At the HSE06 level, m-phase Hf0.5Zr0.5O2 (P21/c) containing strontium at 6.25% and tantalum at 12.5% of all cations (zero stress, one Hf13Zr13Ta4Sr2O64 special quasirandom structure (SQS)) (remark: not checked against measurements) shows a shortest edge of the pseudocubic cell of 5.159 Å, a middle edge of the pseudocubic cell of 5.198 Å and a longest edge of the pseudocubic cell of 5.325 Å. According to LDA, Ti-substituted Pbca HfO2 (antipolar orthorhombic), Ti/(all cations) = 12.5% (coherent with the (001) plane of the polar phase at -2% biaxial strain, in its own most stable orientation, one SQS supercell (Hf28Ti4O64)) (remark: not checked against measurements) has a shortest edge of the pseudocubic cell of 4.838 Å, a middle edge of the pseudocubic cell of 5.053 Å and a longest edge of the pseudocubic cell of 5.147 Å. According to r²SCAN, polar orthorhombic (Pca21) ZrO2 with La on 6.25% of the cation sites and Ta on 6.25% of the cation sites (clamped to the polar phase's (001) plane at -2% biaxial strain, in its own lowest orientation, one quasi-random Zr28La2Ta2O64 cell) (remark: not checked against measurements) has a shortest edge of the pseudocubic cell of 5.005 Å, a middle edge of the pseudocubic cell of 5.202 Å and a longest edge of the pseudocubic cell of 5.329 Å. According to r2SCAN+rVV10, Ba-substituted polar orthorhombic Hf0.5Zr0.5O2 with Ba on 3.12% of cation sites and 1.56% of the O sites vacant to compensate it (coherent with the (111) plane of the polar phase at -1% biaxial strain, in its own most stable orientation, one SQS supercell (Zr16Hf15BaO63)) (remark: not checked against measurements) has a shortest edge of the pseudocubic cell of 5.025 Å, a middle edge of the pseudocubic cell of 5.069 Å and a longest edge of the pseudocubic cell of 5.247 Å. According to r²SCAN, non-polar orthorhombic HfO2 (space group Pbcn) co-doped with 6.25 cat.% Mg and 6.25 cat.% W (zero stress, one Hf28Mg2W2O64 special quasirandom structure (SQS)) (remark: not checked against measurements) has a shortest edge of the pseudocubic cell of 4.878 Å, a middle edge of the pseudocubic cell of 5.206 Å and a longest edge of the pseudocubic cell of 5.735 Å. At the r2SCAN+rVV10 level, non-polar orthorhombic (Pbcn) HfO2 with S on 3.12% of the anion sites (no applied stress or strain, modeled with a Hf32O62S2 cell) (remark: not checked against measurements) shows a shortest edge of the pseudocubic cell of 4.949 Å, a middle edge of the pseudocubic cell of 5.224 Å and a longest edge of the pseudocubic cell of 5.720 Å. According to LDA, La,Nb co-doped antipolar orthorhombic Pbca ZrO2 with 6.25% La and 6.25% Nb on the cation sites (coherent with the (001) plane of the polar phase at 0% biaxial strain, in its own most stable orientation, one SQS supercell (Zr28La2Nb2O64)) (remark: not checked against measurements) has a shortest edge of the pseudocubic cell of 5.023 Å, a middle edge of the pseudocubic cell of 5.052 Å and a longest edge of the pseudocubic cell of 5.231 Å. According to HSE06, m-phase Hf0.5Zr0.5O2 (P21/c) containing strontium at 3.12% and tungsten at 3.12% of all cations (zero stress, one Hf15Zr15SrWO64 special quasirandom structure (SQS)) (remark: not checked against measurements) has a shortest edge of the pseudocubic cell of 5.154 Å, a middle edge of the pseudocubic cell of 5.194 Å and a longest edge of the pseudocubic cell of 5.324 Å. At the r2SCAN+rVV10 level, Y-substituted polar orthorhombic Hf0.5Zr0.5O2 with Y on 12.5% of cation sites and 3.12% of the O sites vacant to compensate it (coherent with the (111) plane of the polar phase at +2% biaxial strain, in its own most stable orientation, one SQS supercell (Hf14Zr14Y4O62)) (remark: not checked against measurements; the best-oriented polar phase is strongly distorted) shows a shortest edge of the pseudocubic cell of 5.124 Å, a middle edge of the pseudocubic cell of 5.151 Å and a longest edge of the pseudocubic cell of 5.278 Å. At the r²SCAN level, non-polar orthorhombic HfO2 (space group Pbcn) co-doped with 6.25 cat.% Ba and 12.5 cat.% Ta (zero stress, one Hf26Ta4Ba2O64 special quasirandom structure (SQS)) (remark: not checked against measurements) shows a shortest edge of the pseudocubic cell of 4.926 Å, a middle edge of the pseudocubic cell of 5.255 Å and a longest edge of the pseudocubic cell of 5.724 Å. At the r²SCAN level, La-doped antipolar orthorhombic Pbca ZrO2 with 12.5% La on the cation sites and 3.12% charge-compensating O vacancies on the O sites (coherent with the (111) plane of the polar phase at 0% biaxial strain, in its own most stable orientation, one SQS supercell (Zr28La4O62)) (remark: not checked against measurements) shows a shortest edge of the pseudocubic cell of 5.153 Å, a middle edge of the pseudocubic cell of 5.194 Å and a longest edge of the pseudocubic cell of 5.278 Å. According to LDA, antipolar orthorhombic (Pbca) Hf0.5Zr0.5O2 with Be on 3.12% of the cation sites and compensating vacancies on 1.56% of the O sites (clamped to the polar phase's (111) plane at -2% biaxial strain, in its own lowest orientation, one quasi-random Zr16Hf15BeO63 cell) (remark: not checked against measurements) has a shortest edge of the pseudocubic cell of 4.942 Å, a middle edge of the pseudocubic cell of 4.997 Å and a longest edge of the pseudocubic cell of 5.154 Å. At the r2SCAN+rVV10 level, polar orthorhombic (Pca21) ZrO2 with Al on 6.25% of the cation sites and Ta on 6.25% of the cation sites (clamped to the polar phase's (001) plane at -2% biaxial strain, in its own lowest orientation, one quasi-random Zr28Al2Ta2O64 cell) (remark: not checked against measurements) shows a shortest edge of the pseudocubic cell of 4.919 Å, a middle edge of the pseudocubic cell of 5.167 Å and a longest edge of the pseudocubic cell of 5.283 Å. According to PBEsol, Y-doped antipolar orthorhombic Pbca HfO2 with 6.25% Y on the cation sites and 1.56% charge-compensating O vacancies on the O sites (coherent with the (001) plane of the polar phase at -1% biaxial strain, in its own most stable orientation, one SQS supercell (Hf30Y2O63)) (remark: not checked against measurements) has a shortest edge of the pseudocubic cell of 4.983 Å, a middle edge of the pseudocubic cell of 5.097 Å and a longest edge of the pseudocubic cell of 5.189 Å. At the r2SCAN+rVV10 level, Mg,Nb co-doped antipolar orthorhombic Pbca HfO2 with 3.12% Mg and 6.25% Nb on the cation sites (zero stress, one Hf29Nb2MgO64 special quasirandom structure (SQS)) (remark: not checked against measurements) shows a shortest edge of the pseudocubic cell of 4.978 Å, a middle edge of the pseudocubic cell of 5.039 Å and a longest edge of the pseudocubic cell of 5.209 Å. At the LDA level, the tetragonal polymorph of ZrO2 (P42/nmc) with 3.12% of its cation sites taken by Ba and 3.12% by W (zero stress, one Zr30BaWO64 special quasirandom structure (SQS)) (remark: not checked against measurements) shows a shortest edge of the pseudocubic cell of 5.054 Å, a middle edge of the pseudocubic cell of 5.074 Å and a longest edge of the pseudocubic cell of 5.141 Å. At the LDA level, antipolar orthorhombic (Pbca) HfO2 with Tm on 6.25% of the cation sites and compensating vacancies on 1.56% of the O sites (stress-free, one quasi-random Hf30Tm2O63 cell) (remark: not checked against measurements) shows a shortest edge of the pseudocubic cell of 4.976 Å, a middle edge of the pseudocubic cell of 5.017 Å and a longest edge of the pseudocubic cell of 5.187 Å. At the LDA level, Pca2₁ HfO2 with La on 6.25% and Ta on 6.25% of the cation sites (coherent with the (001) plane of the polar phase at -2% biaxial strain, in its own most stable orientation, one SQS supercell (Hf28La2Ta2O64)) (remark: not checked against measurements) shows a shortest edge of the pseudocubic cell of 4.917 Å, a middle edge of the pseudocubic cell of 5.099 Å and a longest edge of the pseudocubic cell of 5.225 Å. According to LDA, La,Nb co-doped antipolar orthorhombic Pbca HfO2 with 6.25% La and 6.25% Nb on the cation sites (coherent with the (001) plane of the polar phase at -2% biaxial strain, in its own most stable orientation, one SQS supercell (Hf28La2Nb2O64)) (remark: not checked against measurements) has a shortest edge of the pseudocubic cell of 4.917 Å, a middle edge of the pseudocubic cell of 5.099 Å and a longest edge of the pseudocubic cell of 5.202 Å. At the r²SCAN level, La-substituted polar orthorhombic HfO2 with La on 6.25% of cation sites and 1.56% of the O sites vacant to compensate it (coherent with the (001) plane of the polar phase at -2% biaxial strain, in its own most stable orientation, one SQS supercell (Hf30La2O63)) (remark: not checked against measurements) shows a shortest edge of the pseudocubic cell of 4.956 Å, a middle edge of the pseudocubic cell of 5.175 Å and a longest edge of the pseudocubic cell of 5.301 Å. According to PBEsol, polar orthorhombic (Pca21) HfO2 with In on 6.25% of the cation sites and compensating vacancies on 1.56% of the O sites (clamped to the polar phase's (111) plane at +2% biaxial strain, in its own lowest orientation, one quasi-random Hf30In2O63 cell) (remark: not checked against measurements) has a shortest edge of the pseudocubic cell of 5.069 Å, a middle edge of the pseudocubic cell of 5.086 Å and a longest edge of the pseudocubic cell of 5.284 Å. According to r2SCAN+rVV10, the tetragonal polymorph of HfO2 (P42/nmc) with 6.25% of its cation sites taken by La and 6.25% by V (zero stress, one Hf28La2V2O64 special quasirandom structure (SQS)) (remark: not checked against measurements; the tetragonal cell is distorted, and is tetragonal only on average) has a shortest edge of the pseudocubic cell of 5.082 Å, a middle edge of the pseudocubic cell of 5.112 Å and a longest edge of the pseudocubic cell of 5.196 Å. According to r²SCAN, non-polar orthorhombic (Pbcn) Hf0.5Zr0.5O2 with Sr on 6.25% of the cation sites and Nb on 12.5% of the cation sites (stress-free, one quasi-random Hf13Zr13Nb4Sr2O64 cell) (remark: not checked against measurements) has a shortest edge of the pseudocubic cell of 4.981 Å, a middle edge of the pseudocubic cell of 5.219 Å and a longest edge of the pseudocubic cell of 5.675 Å. At the LDA level, Hf0.5Zr0.5O2 in the monoclinic P21/c phase, Ta substituting on 12.5% of cation sites and N on 6.25% of anion sites (zero stress, one Hf14Zr14Ta4O60N4 special quasirandom structure (SQS)) (remark: not checked against measurements) shows a shortest edge of the pseudocubic cell of 5.054 Å, a middle edge of the pseudocubic cell of 5.133 Å and a longest edge of the pseudocubic cell of 5.232 Å.